Ru (P63/mmc), Si-F pair (Si on Ru's site and F off-centre on a vacant Ru site), 96-site supercell by PBEsol on rescaled r²SCAN geometries (remark: the same calculation in r2SCAN missed its lab check on indium's pairs in Cu and Ag; may include binding to the vacancy beside F; the interaction reaches far, so further shells and periodic images may matter) => binding energy (of the most stable configuration found, positive if they attract) 0.454 eV
Mo (Im$\bar{3}$m, No. 229), pair of substitutional Cu and S atoms on the Mo sublattice, 108-site supercell, pair separation 4.59 Å, lattice-site separation 4.46 Å, 2 common host neighbors by PBEsol on rescaled r²SCAN geometries (remark: the same calculation in r2SCAN missed its lab check on indium's pairs in Cu and Ag; may not be converged with the k-mesh) => binding energy (positive if they attract) 0.007 eV
one In adatom on freestanding perfect 1H-MoS$_{2}$ monolayer with the in-plane lattice expanded by 4% biaxially by rev-vdW-DF2 on r²SCAN+rVV10 geometries (remark: the same calculation in r2SCAN+rVV10 missed its lab check) => binding energy (at its deepest site, against the free atom, positive if bound) 1.87 eV, energy relative to the free atom (at the transition state for passing through) 2.80 eV
Cu (Fm$\bar{3}$m, No. 225), pair of substitutional Al and W atoms on the Cu sublattice, 108-site supercell, pair separation 2.66 Å, lattice-site separation 2.53 Å, 4 common host neighbors by r2SCAN meta-GGA (remark: this method missed its lab check on indium's pairs in Cu and Ag; may not be converged with the k-mesh) => binding energy (positive if they attract) 0.043 eV
Co (Fm$\bar{3}$m, No. 225), C-O interstitial pair, 3.70 Å pair in a 108-site cell, first shells of 6 Co for C and 6 Co for O, 1 host atom common to both by PBEsol on rescaled r²SCAN geometries (remark: not checked against measurements) => binding energy (positive if they attract) -0.138 eV
Ca single atom on freestanding graphene with a one-hexagon pore whose 6 edge atoms are singly passivated by F by rev-vdW-DF2 on r²SCAN+rVV10 geometries (remark: the same calculation in r2SCAN+rVV10 missed its lab check; a lower state that displaces an atom of the sheet isn't counted) => binding energy (at its deepest site, against the free atom, positive if bound) 1.84 eV, energy relative to an adatom on the pristine sheet (at its deepest site) -0.92 eV
one Nb atom on free-standing monolayer 1H-MoS2 with O in place of both S atoms of one column by RPBE on r²SCAN+rVV10 geometries (remark: the same calculation in r2SCAN+rVV10 missed its lab check; a lower state that displaces an atom of the sheet isn't counted) => binding energy (at its deepest site, against the free atom, positive if bound) 2.72 eV, energy relative to an adatom on the pristine sheet (at its deepest site) -0.56 eV
CuAl2 (I4/mcm), Ti-N pair (Ti on Al's site and interstitial N), θ phase structure, 96-site supercell, 4.54 Å apart, sharing no host neighbours, N beside 4 Al by PBEsol on rescaled r²SCAN geometries (remark: not checked against measurements) => binding energy (positive if they attract) 0.085 eV
one Cl atom on free-standing graphene with a divacancy whose 4 rim atoms are replaced by N and O in turn by rev-vdW-DF2 on r²SCAN+rVV10 geometries (remark: barely checked against measurements) => binding energy (at its deepest site, against the free atom, positive if bound) 1.51 eV, energy relative to ½ Cl2 (at its deepest site) -0.10 eV, energy relative to an adatom on the pristine sheet (at its deepest site) -0.45 eV
one Si atom on free-standing monolayer 1H-WS$_{2}$ with two S vacancies, one in each face and as close as they can be by rev-vdW-DF2 on r²SCAN+rVV10 geometries (remark: barely checked against measurements) => binding energy (at its deepest site, against the free atom, positive if bound) 3.72 eV, energy relative to an adatom on the pristine sheet (at its deepest site) -2.37 eV
Rh (Fm$\bar{3}$m, No. 225), Ti_Rh + H_i defect complex, supercell of 108 sites, pair distance 3.31 Å, 3 shared host neighbours, H with 6 neighbouring Rh by r2SCAN meta-GGA (remark: not checked against measurements) => binding energy (positive if they attract) 0.043 eV
one Se atom on isolated single-layer h-BN with a tetravacancy (N + 3 nearest neighbours) whose 6 rim atoms are O-substituted by r²SCAN+rVV10 (remark: barely checked against measurements; a site away from the opening is lower) => binding energy (at its deepest site, against the free atom, positive if bound) 0.26 eV, energy relative to an adatom on the pristine sheet (at its deepest site) 0.18 eV